{"compound": "an adlayer of CHC on Hf/N-terminated HfN(100)", "system": "1.03 nm² cell", "method": "r²SCAN+rVV10//rev-vdW-DF2", "remark": "not checked against measurements; the surface itself rearranges; at best metastable in rev-vdW-DF2; the program warned about an electronic state", "average formation energy per adsorbed species at 11.7 per square nanometre, relative to CH4 and H2 in the gas phase [eV]": 4.12}